harmonic transition-state theory on r²SCAN+rVV10//rev-vdW-DF2 predicts that the dissociation of adsorbed HCOOH into adsorbed CHOH and O on I-precovered Mo(321) (5.4 I atoms per nm²) (surface cell area 1.11 nm²) (remark: the same calculation in rev-vdW-DF2 missed its lab check on clean surfaces' barriers; the layer rearranges into a higher form than its reference, and a lower one may exist) has a log10 of the forward rate constant in s⁻¹ (200 °C) of 10.1, a log10 of the forward rate constant in s⁻¹ (300 °C) of 10.6, a log10 of the forward rate constant in s⁻¹ (400 °C) of 10.9 and a log10 of the backward rate constant in s⁻¹ (300 °C, per site at unit coverages) of 1.2.

harmonic transition-state theory on RPBE//rev-vdW-DF2 predicts that the reaction Rh(EtCp)(cod)* → Rh(cyclo[C(CHCH3)CHCHCHCH])(cod)* + H* on Rh(211) precovered with 11.2 H per nm² (1.78 nm² cell, cod: 1,5-cyclooctadiene) (remark: an adsorbate's ring lies on the surface, and has nearly left its metal; may be too fast, as any rise to the separated fragments isn't counted; the reactant is unbound in this method, so this means little) has a log10 of the forward rate constant in s⁻¹ (200 °C) of 5.4, a log10 of the forward rate constant in s⁻¹ (300 °C) of 6.7 and a log10 of the forward rate constant in s⁻¹ (400 °C) of 7.6.

harmonic transition-state theory on rev-vdW-DF2 predicts that scission of surface-bound Ru(CO)5 into surface-bound Ru(CO)4 and CO on Ru(0001) predosed with O to 10.1 atoms/nm² (surface cell area 1.59 nm²) (remark: this method missed its lab check on clean surfaces' barriers; an adsorbed state may be short-lived; may be too fast, as any rise to the separated fragments isn't counted) has a log10 of the forward rate constant in s⁻¹ (200 °C) of 12.9, a log10 of the forward rate constant in s⁻¹ (300 °C) of 12.9 and a log10 of the forward rate constant in s⁻¹ (400 °C) of 12.8.

harmonic transition-state theory on optB88-vdW//rev-vdW-DF2 predicts that the reaction cyclo[C(CH2CH3)(SiCl2)CHCHCHCH]* → (EtCp)* + SiCl2* on Ni/Si-terminated NiSi(010) (axes b < a < c) (remark: the same calculation in rev-vdW-DF2 missed its lab check on barriers) has a log10 of the forward rate constant in s⁻¹ (200 °C) of 1.1, a log10 of the forward rate constant in s⁻¹ (300 °C) of 3.2, a log10 of the forward rate constant in s⁻¹ (400 °C) of 4.7 and a log10 of the backward rate constant in s⁻¹ (300 °C, per site at unit coverages) of 0.6.

harmonic transition-state theory on optB88-vdW//rev-vdW-DF2 predicts that SiCH3(ads) → CH3(ads) + Si(ads) on Al/Cu-terminated θ-CuAl2(101) (remark: the same calculation in rev-vdW-DF2 missed its lab check on barriers) has a log10 of the forward rate constant in s⁻¹ (200 °C) of 2.7, a log10 of the forward rate constant in s⁻¹ (300 °C) of 4.3, a log10 of the forward rate constant in s⁻¹ (400 °C) of 5.5 and a log10 of the backward rate constant in s⁻¹ (300 °C, per site at unit coverages) of 4.6.

harmonic transition-state theory on RPBE//rev-vdW-DF2 predicts that the reaction SiH4* → SiH3* + H* on Ir(211) precovered with 1.6 hfac per nm² (1.82 nm² cell, hfac: hexafluoroacetylacetonate) (remark: it may split as it lands; the saddle is mainly another motion than the bond's breaking; may be too fast, as any rise to the separated fragments isn't counted; a reactant or product has no intact minimum; the reactant is unbound in this method, so this means little) has a log10 of the forward rate constant in s⁻¹ (200 °C) of 3.0, a log10 of the forward rate constant in s⁻¹ (300 °C) of 4.3 and a log10 of the forward rate constant in s⁻¹ (400 °C) of 5.3.

harmonic transition-state theory on rev-vdW-DF2 predicts that the reaction Ru(acac)2(CO)2* → Ru(CH3C(O)CC(CH3)O)(acac)(CO)2* + H* on Al-terminated RuAl(100) precovered with 11.2 H per nm² (1.61 nm² cell, acac: acetylacetonate) (remark: this method missed its lab check on clean surfaces' barriers; the barrier may be far too high, as the path may not begin at the reactant's lowest pose; may be too fast, as any rise to the separated fragments isn't counted) has a log10 of the forward rate constant in s⁻¹ (200 °C) of -7.2, a log10 of the forward rate constant in s⁻¹ (300 °C) of -3.6 and a log10 of the forward rate constant in s⁻¹ (400 °C) of -1.1.

harmonic transition-state theory on rev-vdW-DF2 predicts that the dissociation of adsorbed CH3C(CH2)2NH2 into adsorbed CH3C(CH)(CH2)NH2 and H on Pt(111) (remark: this method missed its lab check on barriers) has a log10 of the forward rate constant in s⁻¹ (200 °C) of 0.7, a log10 of the forward rate constant in s⁻¹ (300 °C) of 2.9, a log10 of the forward rate constant in s⁻¹ (400 °C) of 4.4 and a log10 of the backward rate constant in s⁻¹ (300 °C, per site at unit coverages) of 7.3.

harmonic transition-state theory on RPBE//rev-vdW-DF2 predicts that CF2C(O)CC(CF)O* dissociating to CC(O)CC(CF2)O* + F* on Al/Cu-terminated η2-CuAl(001) (b < c < a) (remark: no saddle, as the path falls straight to the products) has a log10 of the forward rate constant in s⁻¹ (200 °C) of 8.8, a log10 of the forward rate constant in s⁻¹ (300 °C) of 9.4, a log10 of the forward rate constant in s⁻¹ (400 °C) of 9.9 and a log10 of the backward rate constant in s⁻¹ (300 °C, per site at unit coverages) of -11.5.

harmonic transition-state theory on r²SCAN+rVV10//rev-vdW-DF2 predicts that chlorine transfer to the surface (WO2Cl2* → WO2Cl* + Cl*) on tetragonal WSi2(112) with Si termination and an initial Si adatom density of 14.5 nm⁻² (surface cell area 1.24 nm²) (remark: the same calculation in rev-vdW-DF2 missed its lab check on clean surfaces' barriers; the surface itself rearranges; the search may have missed a lower arrangement of the layer; may be too fast, as any rise to the separated fragments isn't counted) has a log10 of the forward rate constant in s⁻¹ (200 °C) of 10.3, a log10 of the forward rate constant in s⁻¹ (300 °C) of 10.5 and a log10 of the forward rate constant in s⁻¹ (400 °C) of 10.7.

harmonic transition-state theory on RPBE//rev-vdW-DF2 gives the reaction AlI3* → AlI2* + I* on Al-terminated NiAl(100) (remark: it probably has a faster way to split) a log10 of the forward rate constant in s⁻¹ (200 °C) of 13.0, a log10 of the forward rate constant in s⁻¹ (300 °C) of 12.9, a log10 of the forward rate constant in s⁻¹ (400 °C) of 12.8 and a log10 of the reaction probability per collision from the gas (300 °C) of 0.0.

harmonic transition-state theory on RPBE//rev-vdW-DF2 predicts that SiH2I2* scission to SiHI2* + H* over Ni-terminated δ-phase Ni2Si (100) (lattice axes b < a < c) carrying 5.7 preadsorbed CO per nm² (surface cell area 1.05 nm²) (remark: the layer rearranges into a higher form than its reference, and a lower one may exist; it may split as it lands; no saddle was found on the path) has a log10 of the forward rate constant in s⁻¹ (200 °C) of 12.9, a log10 of the forward rate constant in s⁻¹ (300 °C) of 13.0 and a log10 of the forward rate constant in s⁻¹ (400 °C) of 13.1.

harmonic transition-state theory on optB88-vdW//rev-vdW-DF2 gives the reaction Si2H6* → 2 SiH3* on Si-terminated tetragonal MoSi2(112) precovered with 3.6 (Cp) per nm² (1.65 nm² cell) (remark: the same calculation in rev-vdW-DF2 missed its lab check on clean surfaces' barriers; the barrier may be too high, as the path starts above the reactants' lowest state; the layer rearranges into a higher form than its reference, and a lower one may exist; the search may have missed a lower arrangement of the layer) a log10 of the forward rate constant in s⁻¹ (200 °C) of -6.3, a log10 of the forward rate constant in s⁻¹ (300 °C) of -3.2, a log10 of the forward rate constant in s⁻¹ (400 °C) of -1.1 and a log10 of the reaction probability per collision from the gas (300 °C, if the layer doesn't block it) of -14.9.

harmonic transition-state theory on RPBE//rev-vdW-DF2 predicts that the reaction Co(iPr-amd)2* → Co(CH3CH(CH3)NC(CH2)NCH(CH3)CH3)(iPr-amd)* + H* on Si-terminated CoSi2(111) precovered with 4.0 I per nm² (1.49 nm² cell, iPr-amd: N,N'-diisopropylacetamidinate) (remark: may be too fast, as any rise to the separated fragments isn't counted; may be bound too weakly, as this method favours another spin; the reactant is unbound in this method, so this means little) has a log10 of the forward rate constant in s⁻¹ (200 °C) of -11.2, a log10 of the forward rate constant in s⁻¹ (300 °C) of -7.2 and a log10 of the forward rate constant in s⁻¹ (400 °C) of -4.3.

harmonic transition-state theory on r²SCAN+rVV10//rev-vdW-DF2 gives the surface step Hf(CH3)2* + H* → Hf(CH3)* + CH4* on the Hf/N-terminated (100) face of HfN (remark: the same calculation in rev-vdW-DF2 missed its lab check on barriers; only an estimate, as no saddle converged) a log10 of the forward rate constant in s⁻¹ (200 °C, per site at unit coverages) of -4.2, a log10 of the forward rate constant in s⁻¹ (300 °C, per site at unit coverages) of -0.9, a log10 of the forward rate constant in s⁻¹ (400 °C, per site at unit coverages) of 1.5 and a log10 of the backward rate constant in s⁻¹ (300 °C, per site at unit coverages) of 10.6.

harmonic transition-state theory on RPBE//rev-vdW-DF2 gives the reaction HfCpCl3* + SiCl3* → HfCpCl2* + SiCl4* on Si-terminated HfSi(210) (axes b < c < a) a log10 of the forward rate constant in s⁻¹ (200 °C, per site at unit coverages) of -3.0, a log10 of the forward rate constant in s⁻¹ (300 °C, per site at unit coverages) of -0.3 and a log10 of the forward rate constant in s⁻¹ (400 °C, per site at unit coverages) of 1.6.

harmonic transition-state theory on RPBE//rev-vdW-DF2 predicts that CH3N(CH)CH2CH2N(CH3)CH3* dissociation to CH3N(CH3)CH2CH2NCH3* + CH* on Ni2Al3(10-11)-Al has a log10 of the forward rate constant in s⁻¹ (200 °C) of 5.4, a log10 of the forward rate constant in s⁻¹ (300 °C) of 6.8, a log10 of the forward rate constant in s⁻¹ (400 °C) of 7.8 and a log10 of the backward rate constant in s⁻¹ (300 °C, per site at unit coverages) of -9.5.

harmonic transition-state theory on optB88-vdW//rev-vdW-DF2 gives the reaction TaH3Cp2* → TaH3(Cp)* + (Cp)* on N-terminated ε-TaN(10-11) (remark: the same calculation in rev-vdW-DF2 missed its lab check on barriers; an adsorbate's ring lies on the surface, and has nearly left its metal; it probably has a faster way to split) a log10 of the forward rate constant in s⁻¹ (200 °C) of 8.6, a log10 of the forward rate constant in s⁻¹ (300 °C) of 9.5 and a log10 of the forward rate constant in s⁻¹ (400 °C) of 10.1.

harmonic transition-state theory on RPBE//rev-vdW-DF2 gives the reaction SiH2I2* → SiHI2* + H* on Si-terminated TaSi2(10-12) precovered with 11.8 Si per nm² (1.53 nm² cell) (remark: the reactant is unbound in this method, so this means little) a log10 of the forward rate constant in s⁻¹ (200 °C) of 8.9, a log10 of the forward rate constant in s⁻¹ (300 °C) of 9.5 and a log10 of the forward rate constant in s⁻¹ (400 °C) of 9.9.

harmonic transition-state theory on RPBE//rev-vdW-DF2 predicts that the reaction Ti(N(CH3)2)2Cl2* → Ti(CH3NCH2)(N(CH3)2)Cl2* + H* on Al-terminated Al3Ti(110) precovered with 5.0 C2H5 per nm² (surface cell area 1.4 nm²) (remark: the barrier may be too high, as the path starts above the reactants' lowest state; the program warned about an electronic state; the layer rearranges into a higher form than its reference, and a lower one may exist; may be too fast, as any rise to the separated fragments isn't counted; the reactant is unbound in this method, so this means little) has a log10 of the forward rate constant in s⁻¹ (200 °C) of -14.4, a log10 of the forward rate constant in s⁻¹ (300 °C) of -9.5 and a log10 of the forward rate constant in s⁻¹ (400 °C) of -6.0.

harmonic transition-state theory on RPBE//rev-vdW-DF2 gives SiH3CH3* → SiH2CH3* + H* on the Si-terminated NiSi2(111) surface with 7.8 CO/nm² preadsorbed (surface cell area 1.15 nm²) (remark: an adsorbed state may be short-lived; the layer has a lower arrangement that the search missed; the surface itself rearranges; the layer is metastable; the reactant is unbound in this method, so this means little) a log10 of the forward rate constant in s⁻¹ (200 °C) of 3.5, a log10 of the forward rate constant in s⁻¹ (300 °C) of 4.9 and a log10 of the forward rate constant in s⁻¹ (400 °C) of 5.8.

harmonic transition-state theory on RPBE//rev-vdW-DF2 predicts that Cl atom transfer from adsorbed SiClI to the Si-terminated Mo5Si3(110) surface, leaving SiI* has a log10 of the forward rate constant in s⁻¹ (200 °C) of 3.8, a log10 of the forward rate constant in s⁻¹ (300 °C) of 5.3, a log10 of the forward rate constant in s⁻¹ (400 °C) of 6.4 and a log10 of the backward rate constant in s⁻¹ (300 °C, per site at unit coverages) of 3.1.

harmonic transition-state theory on optB88-vdW//rev-vdW-DF2 predicts that the reaction SiH3N(CH3)2* → N(CH3)2* + SiH3* on Si-terminated Mo3Si(110) precovered with 8.9 Cl per nm² (1.35 nm² cell) (remark: the same calculation in rev-vdW-DF2 missed its lab check on clean surfaces' barriers; the surface itself rearranges; the layer rearranges into a higher form than its reference, and a lower one may exist; may be too fast, as any rise to the separated fragments isn't counted) has a log10 of the forward rate constant in s⁻¹ (200 °C) of -23.8, a log10 of the forward rate constant in s⁻¹ (300 °C) of -17.9, a log10 of the forward rate constant in s⁻¹ (400 °C) of -13.8 and a log10 of the reaction probability per collision from the gas (300 °C, if the layer doesn't block it) of -29.8.